Simulation summary

anti-aligned bilayer PtS2 under interlayer sliding (initial stacking AbC AcB, final stacking AbC BaC), -2% equibiaxial strain, bottom-up stacking notation, uppercase anions by r²SCAN+rVV10 (remark: not checked against measurements) => energy of a shear domain wall (Frenkel-Kontorova model) 0.852 eV/nm, energy of a tensile domain wall (Frenkel-Kontorova model) 1.455 eV/nm, width of a tensile domain wall (Frenkel-Kontorova model) 5.79 nm
O-terminated TiN(111) (1 ML of O on the sites of the next N layer, with H on one third of the O atoms), In atom (bonded to 3 C, and to O of the surface) of intact adsorbed InMe3, at a coverage of 1.08/nm² by r²SCAN on r²SCAN+rVV10 geometries (remark: an idealized termination; the hole is probably overscreened in this small cell) => Bader charge of In (with the core hole, counting its charge) 1.64 e, adsorbate's gain of Bader electrons with the core hole (which overstates the charge transfer) 0.35
TiI4* + AlH3* → AlH3I* + TiI3* step on the (110) surface of Al3Ti with Al termination by rev-vdW-DF2 (remark: this method missed its lab check; no saddle was found on the path) => energy of the proposed path's top above the separately adsorbed reactants 0.53 eV
InN (space group P6_3mc, #186), 90° 1/3⟨1-100⟩ partial dislocation on the basal plane, slip vector 1/3⟨1-100⟩, slip plane (0001), line sense along ⟨11-20⟩, minimum-energy core found, arrayed dipoles with a core-to-core spacing of 12 Å by LAK on r²SCAN geometries (remark: the same calculation in HSE06 missed its lab check; the cell has little or no gap, so it may not be converged; bands overlap or are partly filled) => highest filled level above the bulk valence band (over both cores, with a bulk gap of 0.23 eV) 1.08 eV, lowest empty level above the bulk valence band (over both cores, with a bulk gap of 0.23 eV) 1.10 eV